beta-gallia in C2/m, no. 12, vacancy-sulfur pair (Vac_Ga–S_O), on the Ga site with 4 O neighbours at a mean 1.84 Å and the O site with 3 Ga neighbours at a mean 1.87 Å, net spin 0 μB at charge +1 and 1 μB at charge 0 by HSE06 hybrid DFT (remark: one charge is never the lowest (negative U); the same atoms are lower as another defect; it has rearranged away from the named sites; such energies were too low in their lab check) → vertical defect-to-conduction-band transition energy, initial charge 0 3.13 eV